First-principles data

* KCuOsBr6 (space group No. 149): DFT-HSE06 calculated band gap 0.66 eV
* SrFeSn3 (space group No. 107): DFT-r2SCAN field gradient Vzz (Sr) 0.78 ×10²¹ V/m², field gradient's asymmetry (Sr) 0.00, quadrupole coupling size (Sr) 5.75 MHz, highest NQR line (Sr) 0.958 MHz, field gradient Vzz (Fe) -0.29 ×10²¹ V/m², field gradient's asymmetry (Fe) 0.00
* ordered CoGa0.2Al0.8 (space group No. 123): DFT-r2SCAN (remark: metallic, and in good metals electrons carry most of the heat) bulk over shear modulus 1.37, longitudinal sound speed 7.13 km/s, transverse sound speed 4.34 km/s, mean sound speed 4.79 km/s, Debye temperature 633 K, minimum lattice thermal conductivity 1.7 W/(m K)
* ordered Mg0.5Hg0.5Te (space group No. 122): r2SCAN+rVV10 field gradient Vzz (Mg) -0.099 ×10²¹ V/m², field gradient's asymmetry (Mg) 0.00, quadrupole coupling size (Mg) 0.475 MHz, highest NQR line (Mg) 0.142 MHz, field gradient Vzz (Te) -18.1 ×10²¹ V/m², field gradient's asymmetry (Te) 0.89